Computed values

compound & space group & case & theory & result & experimental value \\
\hline
rhombohedral Ca2AsI & R-3m & neutral I interstitial, 28-atom simulation cell & DFT-HSE06 & calculated widest gap near the Fermi level 1.322 eV; calculated gap between filled and empty levels 1.094 eV; net spin moment of the cell 1 μB; largest spin moment on one atom 0.494 μB & - \\
LiNbO3-type LiTaO3 & - & O-site Ge, substitution level 1/24 & r²SCAN0 & calculated widest gap near the Fermi level 3.229 eV; calculated gap between filled and empty levels 2.221 eV & undoped LiTaO3 (R3c): band gap 4.7 eV \\
triclinic Cd2Zn4SeTe5 & P1 & - & DFT-PBEsol & calculated widest gap near the Fermi level 0.509 eV; calculated gap between filled and empty levels 0.509 eV & - \\
ZnS & P3m1 & - & DFT-HSE06 & calculated widest gap near the Fermi level 3.433 eV; calculated gap between filled and empty levels 3.433 eV & ZnS (zincblende, F-43m): band gap 3.66 eV (300 K) \\